Compound	Symmetry	System	Functional	Result	experimental value
monoclinic Bi$_{11}$CrF$_{36}$ (bismuth chromium fluoride)	C2	-	PBEsol	ρ 8.13 g/cm^3; E$_{hull}$ (compound itself excluded from the hull) 47 meV atom⁻¹	-
trigonal SmHf$_{2}$N$_{3}$ (samarium hafnium nitride)	P$\bar{3}$m1	-	r2SCAN	ρ 11.85 g/cm^3; E$_{hull}$ (compound itself excluded from the hull) 7 meV atom⁻¹; density of states at the Fermi energy 0.27 per eV per atom	-
Ti5In2Al	I4/mcm	-	r2SCAN+rVV10	ρ 5.72 g/cm^3; E$_{hull}$ (compound itself excluded from the hull) 11 meV atom⁻¹; cohesive energy E$_{c}$ 4.48 eV per atom; density of states at the Fermi energy 0.47 per eV per atom	-
tetragonal intermetallic Zr$_{2}$In$_{3}$	P4/m	-	r2SCAN+rVV10	ρ 8.00 g/cm^3; E$_{hull}$ (compound itself excluded from the hull) -6 meV atom⁻¹; cohesive energy E$_{c}$ 4.42 eV per atom; density of states at the Fermi energy 0.51 per eV per atom	-
monoclinic intermetallic Ca$_{3}$PdCu	P2$_{1}$/m	-	r2SCAN	ρ 3.71 g/cm^3; E$_{hull}$ (compound itself excluded from the hull) 23 meV atom⁻¹; cohesive energy E$_{c}$ 3.20 eV per atom; density of states at the Fermi energy 0.44 per eV per atom	-
trigonal intermetallic Mn$_{6}$Co$_{5}$Ga	P3m1	-	r2SCAN	ρ 8.04 g/cm^3; E$_{hull}$ (compound itself excluded from the hull) 50 meV atom⁻¹; cohesive energy E$_{c}$ 3.99 eV per atom; density of states at the Fermi energy 0.48 per eV per atom	-
orthorhombic LuNi$_{4}$As (lutetium nickel arsenide)	Cmmm	-	r2SCAN	ρ 10.04 g/cm^3; E$_{hull}$ (compound itself excluded from the hull) 77 meV atom⁻¹; cohesive energy E$_{c}$ 4.79 eV per atom; density of states at the Fermi energy 0.67 per eV per atom	-
monoclinic NaLi$_{2}$ScBr$_{6}$ (sodium lithium scandium bromide)	C2	-	r2SCAN+rVV10	ρ 3.57 g/cm^3; E$_{hull}$ (compound itself excluded from the hull) 4 meV atom⁻¹; cohesive energy E$_{c}$ 3.57 eV per atom	-
chalcopyrite cadmium tin phosphide	-	-	r2SCAN	ρ 4.77 g/cm^3; cohesive energy E$_{c}$ 2.95 eV per atom	density = 4.86 g/cm³ (chalcopyrite, from lattice constants)
tetragonal Ba$_{15}$CrHf$_{16}$O$_{48}$ (barium chromium hafnium oxide)	I4mm	-	r2SCAN0	ρ 8.24 g/cm^3; E$_{hull}$ (compound itself excluded from the hull) 19 meV atom⁻¹	-
tetragonal K$_{4}$GeSe$_{4}$	P$\bar{4}$2$_{1}$c	-	r2SCAN+rVV10	ρ 3.08 g/cm^3; E$_{hull}$ (compound itself excluded from the hull) 59 meV atom⁻¹; cohesive energy E$_{c}$ 3.19 eV per atom	K4GeSe4 (cubic): density = 3.155 g/cm³ (203 K, calculated from X-ray cell)
Ti2TaC3	Pnma	-	r2SCAN	ρ 8.25 g/cm^3; E$_{hull}$ (compound itself excluded from the hull) -2 meV atom⁻¹; cohesive energy E$_{c}$ 7.64 eV per atom; density of states at the Fermi energy 0.25 per eV per atom	-
chrysoberyl (beryllium aluminate)	-	-	r2SCAN	ρ 3.71 g/cm^3; E$_{hull}$ (compound itself excluded from the hull) -17 meV atom⁻¹; cohesive energy E$_{c}$ 6.42 eV per atom	density = 3.71 g/cm³ (chrysoberyl)
Ni2FeSbO6	R3	-	r2SCAN+U	ρ 6.20 g/cm^3; E$_{hull}$ (compound itself excluded from the hull) 21 meV atom⁻¹	-
tetragonal ZrCuSiAs	P4/nmm	-	revTPSS	ρ 6.79 g/cm^3; density of states at the Fermi energy 0.16 per eV per atom	-
Pb3GeTe4	P4/mmm	-	r2SCAN+rVV10	ρ 7.69 g/cm^3; E$_{hull}$ (compound itself excluded from the hull) 55 meV atom⁻¹; cohesive energy E$_{c}$ 3.23 eV per atom	-
trigonal In$_{2}$Sb$_{2}$Te$_{5}$	P$\bar{3}$m1	-	rev-vdW-DF2	ρ 6.46 g/cm^3; E$_{hull}$ (compound itself excluded from the hull) 41 meV atom⁻¹; density of states at the Fermi energy 0.55 per eV per atom	-
orthorhombic AgAlO$_{2}$ (silver aluminate)	Pna2$_{1}$	-	r2SCAN	ρ 5.44 g/cm^3; E$_{hull}$ (compound itself excluded from the hull) 83 meV atom⁻¹; cohesive energy E$_{c}$ 5.13 eV per atom	-
cubic perovskite SrFeO3	Pm-3m	-	r2SCAN+U	ρ 5.57 g/cm^3; E$_{hull}$ (compound itself excluded from the hull) -10 meV atom⁻¹; density of states at the Fermi energy 0.11 per eV per atom	density = 5.488 g/cm³ (perovskite, from unit-cell volume)
cubic LaTiO3	Pm-3m	-	r2SCAN+rVV10	ρ 6.46 g/cm^3; E$_{hull}$ (compound itself excluded from the hull) 38 meV atom⁻¹; cohesive energy E$_{c}$ 7.09 eV per atom; density of states at the Fermi energy 0.40 per eV per atom	-
tetragonal SrCu$_{2}$O$_{4}$ (strontium copper oxide)	I4$_{1}$/a	-	r2SCAN+rVV10	ρ 5.59 g/cm^3; E$_{hull}$ (compound itself excluded from the hull) -98 meV atom⁻¹; cohesive energy E$_{c}$ 4.60 eV per atom	-
rhombohedral intermetallic La$_{5}$Al$_{9}$	R$\bar{3}$m	-	r2SCAN	ρ 4.71 g/cm^3; E$_{hull}$ (compound itself excluded from the hull) 18 meV atom⁻¹; cohesive energy E$_{c}$ 4.23 eV per atom; density of states at the Fermi energy 0.67 per eV per atom	-
rhombohedral Ra$_{3}$Bi$_{2}$O$_{8}$ (radium bismuth oxide)	R$\bar{3}$m	-	r2SCAN	ρ 7.97 g/cm^3; E$_{hull}$ (compound itself excluded from the hull) 86 meV atom⁻¹; cohesive energy E$_{c}$ 4.30 eV per atom	-
tetragonal Cu$_{2}$CdGeTe$_{4}$	I$\bar{4}$2m	-	r2SCAN+rVV10	ρ 6.06 g/cm^3; E$_{hull}$ (compound itself excluded from the hull) 13 meV atom⁻¹; cohesive energy E$_{c}$ 3.16 eV per atom	density = 6.05 g/cm³ (tetragonal)
triclinic Hg$_{8}$Cd$_{15}$WSe$_{16}$S$_{8}$	P1	-	r2SCAN+rVV10	ρ 6.29 g/cm^3; E$_{hull}$ (compound itself excluded from the hull) 125 meV atom⁻¹; cohesive energy E$_{c}$ 2.60 eV per atom; density of states at the Fermi energy 0.07 per eV per atom	-
tetragonal LiAg$_{4}$Zn$_{7}$In$_{4}$Te$_{16}$	I$\bar{4}$	-	HSEsol	ρ 5.83 g/cm^3; E$_{hull}$ (compound itself excluded from the hull) 32 meV atom⁻¹	-
triclinic Li$_{12}$Fe$_{3}$Ge(HPO$_{4}$)$_{4}$(PO$_{4}$)$_{4}$	P$\bar{1}$	-	r2SCAN+U	ρ 3.11 g/cm^3; E$_{hull}$ (compound itself excluded from the hull) 52 meV atom⁻¹	-
Ni3Co3NdGe4	P-6m2, #187	treated as non-magnetic	r2SCAN	ρ 8.80 g/cm^3; density of states at the Fermi energy 0.61 per eV per atom	-
rhombohedral ZrVC$_{2}$ (zirconium vanadium carbide)	R$\bar{3}$m	-	r2SCAN	ρ 6.34 g/cm^3; E$_{hull}$ (compound itself excluded from the hull) 147 meV atom⁻¹; cohesive energy E$_{c}$ 7.05 eV per atom; density of states at the Fermi energy 0.43 per eV per atom	-
Na4AgCl5	Immm	-	r2SCAN+rVV10	ρ 2.93 g/cm^3; E$_{hull}$ (compound itself excluded from the hull) 5 meV atom⁻¹; cohesive energy E$_{c}$ 3.27 eV per atom	-
monoclinic Sm$_{3}$Pt$_{8}$Ge$_{3}$ (samarium platinum germanide)	C2/m	-	r2SCAN	ρ 14.26 g/cm^3; E$_{hull}$ (compound itself excluded from the hull) 36 meV atom⁻¹; density of states at the Fermi energy 0.36 per eV per atom	-
tetragonal CuInGeSe$_{4}$	I$\bar{4}$	-	r2SCAN+rVV10	ρ 5.35 g/cm^3; E$_{hull}$ (compound itself excluded from the hull) -4 meV atom⁻¹; cohesive energy E$_{c}$ 3.54 eV per atom	-